DFT results

1. diamond-cubic Ge in Fd-3m, W on Ge's site, at the measured lattice, charge -1, spin 1/2, about D2d symmetry, nucleus: Ge with 1 W at 2.45 Å and 3 Ge at 2.45 to 2.46 Å, 2.45 Å from the atom with the most spin, mean of 4 alike: DD-PBE0 on HSE06 geometries (remark: the isotropic part lacks core polarization) isotropic ⁷³Ge hyperfine constant 15.1 MHz, ⁷³Ge dipolar hyperfine constant T (A∥ = a_iso + 2T) 0.30 MHz